GGA-PBE run on KYS₂ (potassium yttrium sulfide) (space group R3̄m, #166) (remark: without LO-TO splitting) finished: top zone-centre optical mode = 264 cm-1
LDA run on CoCl₂ (cobalt chloride), two-dimensional crystal (remark: without LO-TO splitting) finished: top zone-centre optical mode = 279 cm-1
PBE+D4 run on hcp Au (space group P63/mmc) (remark: without LO-TO splitting) finished: top zone-centre optical mode = 151 cm-1
LDA run on ordered InTe₀.₅Se₀.₅ (space group P4/mmm, #123) (remark: without LO-TO splitting) finished: top zone-centre optical mode = 106 cm-1